Calculated properties

We ran DFT (PBEsol) on the band of the O-H stretch of OH bonded to Al and Si (mixed with the O-H stretch of weakly hydrogen-bonded OH bonded to Si; one mode per cell) at the reacting site after the step O-SiMe3* + Al2Me6 → O-Al2Me5* + SiMe4 (earlier: SiMe3(NMe2) binds at O-H and loses NMe2 as HNMe2) on α-cristobalite SiO2(101) with a single-silanol density of 4.9 nm⁻² (supercell cross-section 1.6 nm²) (remark: not checked against measurements; the product may have lower forms; rough, from few k-points) and found that its per-cell infrared absorption intensity summed over x and y in the surface plane is 240 km/mol.
When the band of the N-H stretch of hydrogen-bonded NH bonded to two Si (the higher in wavenumber of 2 such; one mode per cell) at the reacting site after the step N-H* + SiHCl3 → N-SiHCl2* + HCl on β-Si3N4(0001) with surface densities of 6.0 nm⁻² for NH2 and 6.0 nm⁻² for NH (supercell cross-section 1.5 nm²) is calculated with rev-vdW-DF2 (remark: not checked against measurements; the product may have lower forms), the surface-normal component of the infrared intensity per cell is 25 km/mol.